Computed values

* Y$_{4}$In$_{2}$O (I4/mmm), (103) surface plane, YO termination above In and, on the other side, In termination above 3 Y: r2SCAN meta-GGA average surface formation energy 1.21 J/m², mean direction-averaged surface stress (tensile positive) 0.7 N/m
* W$_{2}$NiB$_{2}$ (Immm), (001) surface plane, NiB$_{2}$ termination above W and, on the other side, W termination above W: r2SCAN meta-GGA average surface formation energy 3.74 J/m², mean direction-averaged surface stress (tensile positive) 3.7 N/m
* Hg$_{2}$CdTe$_{3}$ (Cc), (010) surface plane, HgCdTe$_{2}$ termination above HgCdTe$_{2}$ and, on the other side, Hg$_{2}$Te$_{2}$ termination above HgCdTe$_{2}$: r2SCAN+rVV10 average surface formation energy 0.29 J/m², mean direction-averaged surface stress (tensile positive) 0.3 N/m
* Al$_{4}$Cr$_{2}$O$_{9}$ (P$\bar{3}$c1), (0001) surface plane, Cr termination above 3 O and, on the other side, Al termination above 3 O: r2SCAN+U average surface formation energy 1.85 J/m², offset of occupied surface levels above the VB edge 0.22 eV, E$_{CBM}$ − E$_{SS}$ (lowest unoccupied surface state) 1.26 eV, mean direction-averaged surface stress (tensile positive) -2.2 N/m
* LaAg2Si2 (I4/mmm), (101) surface, ending in Ag over Si and, on the other side, ending in La over Ag: r2SCAN meta-GGA average surface formation energy 1.36 J/m², mean direction-averaged surface stress (tensile positive) 0.8 N/m
* TmNi2Al3 (P6/mmm), (0001) surface, ending in Tm2Al6 over TmNi6Al3 and, on the other side, ending in TmNi6Al3 over Tm2Al6: r2SCAN meta-GGA average surface formation energy 1.83 J/m², mean direction-averaged surface stress (tensile positive) 2.1 N/m
* Co$_{2}$Ta$_{9}$S$_{6}$ (P$\bar{6}$2m), (10$\bar{1}$1) surface plane, Ta (out of TaS) termination above S (out of TaS) and Co and, on the other side, Ta (out of TaS) termination above S (out of TaS) and Ta: r2SCAN meta-GGA average surface formation energy 1.93 J/m², mean direction-averaged surface stress (tensile positive) 1.9 N/m
* Mg2CrIr5B2 (P4/mbm), (110) surface, ending in 2 Cr over MgIr2 and, on the other side, ending in MgIr2 over B: r2SCAN meta-GGA average surface formation energy 2.27 J/m², mean direction-averaged surface stress (tensile positive) 3.1 N/m
* WMoNiB$_{2}$ (Imm2), (112) surface plane, B termination above Mo and, on the other side, B termination above W: r2SCAN meta-GGA average surface formation energy 3.14 J/m², mean direction-averaged surface stress (tensile positive) 4.4 N/m
* Zr5Sn3B (P63/mcm), (0001) surface, ending in Zr3Sn3 over Zr2B and, on the other side, ending in Zr2B over Zr3Sn3: r2SCAN meta-GGA average surface formation energy 1.71 J/m², mean direction-averaged surface stress (tensile positive) 0.9 N/m
* BaPtGe (P213), (111) surface, ending in half a plane of Ba over Pt and, on the other side, ending in half a plane of Ba over Ge: r2SCAN meta-GGA average surface formation energy 0.99 J/m², mean direction-averaged surface stress (tensile positive) 0.3 N/m
* Sr$_{3}$(AsO$_{4}$)$_{2}$ (R$\bar{3}$m), (01$\bar{1}$2) surface plane, O termination above Sr, O and As: r2SCAN meta-GGA average surface formation energy 0.86 J/m², offset of occupied surface levels above the VB edge 0.74 eV, mean direction-averaged surface stress (tensile positive) 1.1 N/m
* NbAu$_{2}$ (P6/mmm), (0001) surface plane, Nb termination above 2 Au and, on the other side, 2 Au termination above Nb: r2SCAN meta-GGA average surface formation energy 1.72 J/m², mean direction-averaged surface stress (tensile positive) 1.7 N/m
* Mg$_{2}$RhPt (Fm$\bar{3}$m), (111) surface plane, Rh termination above Mg and, on the other side, Mg termination above Pt: r2SCAN meta-GGA average surface formation energy 2.08 J/m², mean direction-averaged surface stress (tensile positive) 0.9 N/m
* Sr-hardystonite (Sr$_{2}$ZnSi$_{2}$O$_{7}$), (110) surface plane, Sr termination above 2 O and, on the other side, SiO termination above 2 O: r2SCAN meta-GGA average surface formation energy 1.20 J/m², offset of occupied surface levels above the VB edge 0.23 eV, E$_{CBM}$ − E$_{SS}$ (lowest unoccupied surface state) 0.61 eV, mean direction-averaged surface stress (tensile positive) -0.4 N/m
* Ge$_{2}$Te$_{2}$S (Cmc2$_{1}$), (001) surface plane, Te (out of TeS) termination above Ge and, on the other side, Ge termination above S (out of TeS) and Te: r2SCAN+rVV10 average surface formation energy 0.41 J/m², mean direction-averaged surface stress (tensile positive) 0.1 N/m